compound; space group; system; method; long-time d-shell moment in the paramagnet (maximum over sites) [μ_B]; largest unscreened (instantaneous) d-shell local moment [μ_B]
hexagonal MnN (manganese mononitride); P6̄2m; -; PBEsol+DMFT; 3.121; 3.455
tetragonal Mn₂FeAl₃; P4/mmm; +2.25% [001]/[110] shear strain; PBEsol+DMFT; 2.128; 2.667